At the rev-vdW-DF2//r²SCAN+rVV10 level, the reaction OH* + Si(OH)(OtBu)3 → C12H27O4Si* + H2O (Si(OH)(OtBu)3 = tris(tert-butoxy)(hydroxy)silane) on amorphous SiO2 film surface with an areal OH density of 4.1/nm² (slab cell with a surface area of 1.45 nm²) (remark: not checked against measurements; one patch of a glass that a learned potential made; the slab has a lower form) shows a reaction energy (from the separated reactants to the adsorbed products) of -1.39 eV, a reaction energy (from the separated reactants to the separated products) of -0.74 eV, a reaction energy (from the separated reactants to the separated products, with the surface annealed) of -0.85 eV and a desorption energy of the gaseous product of 0.65 eV.
At the CCSD(T)//ωB97X-D3(BJ) level, the gas-phase dissociative electron attachment e⁻ + AlMe2Ph → AlMePh⁻ + CH3 (remark: not checked against measurements) shows a thermochemical threshold energy at 0 K of 2.35 eV.
According to RPBE, off-center N on the Ir site in cubic Ir (Fm-3m) (remark: not checked against measurements) has a formation energy relative to that of N's most stable site of 0.74 eV.
According to DFT-HSE06, O_i in low-density a-InGaZnO4 (ρ = 5.24 g/cm³) (site relaxing to an O–O peroxide dimer in the 0 charge state, with neighbors Ga at 1.93 Å and In at 2.28 Å on one end, Zn at 1.96 Å and In at 2.22 Å on the other) (remark: a learned potential made the glass; not checked against measurements, and a related check on crystals missed; a single hole may be bound too weakly; one site in one model; a lower form of another sort isn't counted) has a transition level below conduction band (0/-1) of 0.55 eV, a transition level below conduction band (-1/-2) of 1.20 eV, a transition level above valence band (0/-1) of 1.87 eV and a transition level above valence band (-1/-2) of 1.21 eV.
At the DD-PBE0 on r²SCAN geometries level, an Cu atom inserted into amorphous Si2N2O (charge q = +1, E_F − E_VBM = E_g/2, mean of the per-cell minimum-energy sites) (remark: not checked against measurements; a learned potential made the glass; the guest binds to a flaw of the glass in some cells) shows a solution energy (against a free Cu atom) of -1.90 eV.
At the HSE06-D3(BJ)//r²SCAN+rVV10 level, the etch step COF2(g) → COF (on 1 O and 1 Ti) + F (on 1 Ti) (COF2 breaking its C-F bond) on clean anatase TiO2(101) surface (1.16 nm² slab model) (remark: not checked against measurements; the path starts from an adduct; the saddle covers only a later part of the step; the saddle covers only part of the step) shows a reverse barrier of 1.42 eV.
According to DFT-r2SCAN, Al at the Σ7 (21-30)[0001] symmetric tilt grain boundary in hcp Ru (substituting on the most compressed Ru site, one solute atom per 0.61 nm²) (remark: this method missed its lab check) has a segregation energy from a substitutional site in bulk Ru (negative if bound) of -0.70 eV.
According to r²SCAN+rVV10//rev-vdW-DF2, the reaction H2* + I* → HI* + H* on N/Ti-terminated TiN(100) (remark: the same calculation in rev-vdW-DF2 missed its lab check; no saddle, and the path may rise further; the top lies below the separated reactants or products) has an energy of the proposed path's top above the separately adsorbed reactants of 1.93 eV.
At the RPA+rSE@PBEsol//r²SCAN+rVV10 level, Si0.5Ge0.5(100)-(2×1) with H-capped dimers (one H per dimer atom) and adsorbed CF2 (molecular adsorption, coverage 0.82 nm⁻²) (remark: not checked against measurements; probably bound too strongly, as single excitations are large; one random arrangement of the alloy; at best metastable, as a reacted form is lower in r2SCAN+rVV10) shows an adsorption energy (negative if bound) of -0.18 eV.
According to r²SCAN+rVV10, the band of the bend of OH bonded to two Al (the 3rd highest in wavenumber of 3 such; one mode per cell) at the reacting site before the step O-H* + HfI4 → O-HfI3* + HI on surface-hydroxylated α-Al2O3(0001) with bridge-bonded OH at an areal density of 15.3 nm⁻² (A_cell = 1.4 nm²) (remark: not checked against measurements; less sure, as it couples to atoms that were held) has an infrared intensity (per cell, field normal to the surface) of 1.8 km/mol.
At the r²SCAN+rVV10 level, an M-phase (P21/c) HfO2 (-101) film with 8 layers of metal ions and vacuum on both sides (double-sided H2O adsorption, 4 per side per 35 Å² cell) (remark: not checked against measurements) shows a mean bond length in cation layer 1 (counted from the surface, mean of both faces) of 2.129 Å, a mean bond length in cation layer 2 (counted from the surface, mean of both faces) of 2.126 Å, a mean bond length in cation layer 3 (counted from the surface, mean of both faces) of 2.125 Å and a mean bond length in cation layer 4 (counted from the surface, mean of both faces) of 2.125 Å.
At the r²SCAN on r²SCAN+rVV10 geometries level, Sc in place of Al paired with O in place of N at the 180° domain wall on (10-10) in wurtzite AlN (the zigzag inversion boundary IDB*, charge +1, defect at (0.333, 0.667, 0) and (-0.333, 0.333, 0) of the non-polar parent's cell, one defect per 93 Å² of wall, wall moving held flat) (remark: not checked against measurements; uncorrected for its images' field, which can attract the wall) shows a highest overall climb for the wall to pass the defect (easier direction) of 3.309 eV and a highest overall climb for the wall to pass the defect (harder direction) of 3.344 eV.
According to rev-vdW-DF2//r²SCAN+rVV10, the reaction Al* + F* + Al(CH3)3(g) → Al(CH3)* + AlF(CH3)2(g) at the added Al atom (originally bonded to 5 F) on α-AlF3(01-12) with one added AlF3 unit (1.92 nm² cell) (remark: not checked against measurements) has a reaction energy of the ligand's uptake of -0.37 eV.
At the r²SCAN+rVV10 level, the reaction SiMe2(NMe2)2 → SiMe2(NMe2)* + NMe2* (SiMe2(NMe2)2 = bis(dimethylamino)dimethylsilane) on hydroxylated m-ZrO2(-111) surface (4.5 bridging OH/nm²) (slab cell with a surface area of 1.33 nm²) (remark: this method missed its lab check on barriers; a lower path may exist) shows a transition-state energy (relative to the separated reactants) of 0.14 eV.
According to optB88-vdW//rev-vdW-DF2, Mo(s) formation from MoBr4(g) and 2 CH3OH(g) with 2 HCHO(g) and 4 HBr(g) as by-products (remark: this method missed its lab check, putting depositions too far uphill) has an electronic reaction energy of 3.39 eV, a reaction free energy with each gas at 1 bar (200 °C) of 1.03 eV, a reaction free energy with each gas at 1 bar (300 °C) of 0.66 eV and a reaction free energy with each gas at 1 bar (400 °C) of 0.29 eV.
At the B2GP-PLYP-D3(BJ)//ωB97X-D3(BJ) level, the gas-phase ion-pair formation e⁻ + SiEtCl2 → SiEtCl⁺ + Cl⁻ + e⁻ (remark: not checked against measurements) shows a thermochemical threshold energy at 0 K of 8.16 eV.
At the r²SCAN+rVV10 level, the reaction BuSH → SBu* + H* (by S-H scission; BuSH = butanethiol) on amorphous MoO3 with 4.1 OH per nm² (a model of molybdenum's native oxide) (1.46 nm² cell) (remark: this method missed its lab check on barriers; from a constrained structure, not a true saddle; one patch of a glass that a learned potential made) shows an activation barrier (from the adsorbed state) of 1.29 eV and a transition-state energy (relative to the separated reactants) of 0.40 eV.
According to ωB97M-V/SMD//B3LYP-D4, the second transition state in the aqueous cleavage of the Si-O bond of Si(OH)-O at a corner of the cage Si4O6, whose other corners bear H (a cluster model of SiO2) by HF with H3O⁺ (3 further explicit waters, etchant at 1 mol/L, its parts already together, associative path; at this point: Si-O breaks and H transfer) has a Si-O Wiberg bond order (bond to the leaving group) of 0.32, an intrinsic atomic orbital charge on the central Si of 1.93 e and an intrinsic atomic orbital charge on the leaving O of -0.96 e.
At the PBE0-D3(BJ)//ωB97X-D3(BJ) level, gaseous WBr5⁻ (triplet, anion of: tungsten pentabromide) (remark: the singlet is spin-contaminated, so the true gap is probably about twice this) shows an electronic energy of the singlet relative to the triplet of 0.34 eV.
According to CCSD(T)//ωB97X-D3(BJ), the gas-phase dissociative electron attachment e⁻ + Li(Me-amd) → Li⁻ + Me-amd (Me-amd: N,N'-dimethylacetamidinato) (remark: not checked against measurements) has a thermochemical threshold energy at 0 K of 3.23 eV.
According to r²SCAN with semicore states, a Zn atom (bonded to 4 O at 2.01 to 2.08 Å) in amorphous In-Ga-Zn-O (In:Ga:Zn = 5:1:6) (melt-quench model no. 2, without defects) (remark: such values missed their lab check; a learned potential made the glass) has a quadrupole coupling C_Q of ⁶⁷Zn of 23.0 MHz.
At the optB88-vdW//r²SCAN+rVV10 level, the reaction [C5H7O2]* + Hf(NMe2)4 → NMe2* + [C5H7O2]Hf(NMe2)3* (Hf(NMe2)4 = tetrakis(dimethylamido)hafnium) at a full inhibitor layer of acetylacetone (enol) (bound by Hacac + OH* → C5H7O2* + H2O; 2.8 per nm²) on wurtzite CoO(0001) with 5.7 bridging OH per nm² (a model of cobalt's native oxide) (1.40 nm² cell) (remark: not checked against measurements; a higher saddle may lie on the way; an unconfirmed saddle; other bonds change too; this method nearly closes the oxide's gap) shows a transition-state energy (relative to the separated reactants) of 2.35 eV and an activation barrier (from the adsorbed state) of 3.29 eV.
According to r²SCAN-D4/SMD//B3LYP-D4, the aqueous cleavage of the In-N bond of [In(OH)3-NH2]⁻ (a cluster model of InN in an alkali) by H2O2 (keeping its O-O bond) (3 further explicit waters, etchant at 1 mol/L, a path on which the metal first binds the new group) (remark: this method missed its lab check; the change with temperature is unreliable; the metal has fewer neighbors than in many solids, so may react far more easily than its film; the metal may hold too few waters; ωB97M-V's barriers on metals are below measured ones) has a log10 of the Eyring rate per bond in s⁻¹ (80 °C, 1 mol/L of etchant) of 7.5.
At the DFT-HSE06 level, an oxygen-vacancy complex (O_C–V_C) in diamond (C) (net charge -1, electron spin 3/2, roughly Cs local symmetry) (remark: such values missed their lab check; the ground state is unsure; not corrected for spin contamination) shows a zero-field splitting D (spin-spin part only) of -1298 MHz and a size of the zero-field splitting E (spin-spin part only) of 246 MHz.
At the RPBE on r²SCAN geometries level, aluminum in an interstitial position (Al_i) in hexagonal Ti5Si3 (P63/mcm) (remark: not checked against measurements; it pushes an atom of Si off its site) shows a solution energy (against bulk Al) of 0.84 eV.
According to r²SCAN-D4//PBE0-D3(BJ), the gas-phase reaction P(NEt2)3 → P(NHEt)(NEt2)2 + C2H4 (remark: not checked against measurements) has a reaction enthalpy at 298 K of 77.4 kJ/mol.
According to r²SCAN+rVV10//rev-vdW-DF2, SiCl3F* on Ni/Si-terminated NiSi(111) (remark: the same calculation in rev-vdW-DF2 missed its lab check) has an adsorption energy (negative if bound) of -0.42 eV and a formation energy (against HF(g), SiH4(g), HCl(g) and H2(g)) of -4.28 eV.
According to r²SCAN+rVV10, the etch step (*Ge)2(*GeCl)GeCl → the surface without it + GeCl2(g) (GeCl2 leaving, with its neighbour's Cl; once the site has reacted with 1 Cl2) on bare Ge(100)-p(2×2) buckled-dimer surface (A = 1.28 nm² per surface cell) (remark: for the first to leave a perfect terrace; other bonds change too) has a zero-point correction to the reaction energy (to the separated products) of -0.08 eV.
According to DFT-r2SCAN, an oxygen self-interstitial (O_i) in ZnO (charge +1, C1 symmetry, atom: the defect's O, with 1 O and 2 Zn as neighbours) (remark: a nearby empty level may soften the modes too much) has a single-atom (Einstein) wavenumber (stiffest axis, with all other atoms held) of 733 cm-1, a single-atom (Einstein) wavenumber (middle axis, with all other atoms held) of 432 cm-1 and a single-atom (Einstein) wavenumber (softest axis, with all other atoms held) of 156 cm-1.
According to DFT-HSE06, Y2Ni3Si5 (Ibam) (r2SCAN structure, axes c < a < b) has a mean Fermi velocity of 6.71 ×10⁵ m/s.
According to DFT-r2SCAN, polar orthorhombic (Pca21) Hf0.5Zr0.5O2 with Sn on 6.25% of the cation sites and uncompensated vacancies on 3.12% of the O sites (stress-free, one quasi-random Hf15Zr15Sn2O62 cell) (remark: not checked against measurements) has a Hill bulk modulus of 187 GPa and a Hill shear modulus of 99 GPa.
At the B2GP-PLYP-D3(BJ)//ωB97X-D3(BJ) level, the GeCl + I channel of gas-phase GeClI dissociation (remark: not checked against measurements) shows a bond dissociation energy at 0 K of 2.80 eV.